Computed values

compound	system	theory	remark	lower limit of log10 of the uptake rate on Si$_3$N$_4$ over that on SiO$_2$ at 150 °C	log10 of the Si$_3$N$_4$/SiO$_2$ uptake rate ratio, upper limit, at 150 °C
amorphous Si$_3$N$_4$ film surface (4.3 NH$_2$/nm² and 4.3 NH/nm²) against amorphous SiO$_2$ film surface (4.1 OH/nm²)	initial uptake of tricarbonyl(trimethylenemethane)ruthenium after the inhibitor acetic acid (100 Pa; a layer with a one-molecule gap in each cell wherever it stays), under 10 Pa of precursor	transition-state theory on rev-vdW-DF2//r2SCAN+rVV10 (no better than guessing on published processes)	this method missed its lab check on sticking probabilities; first steps on ideal surfaces, not a film's selectivity; one patch of a glass that a learned potential made; the limits are for a further step that takes 1 s or no time; the reference surface relaxed to a lower form; the slab has a lower form; this approach missed its lab check on selectivity; uptake on Si3N4 may be too low	-4.0	-0.4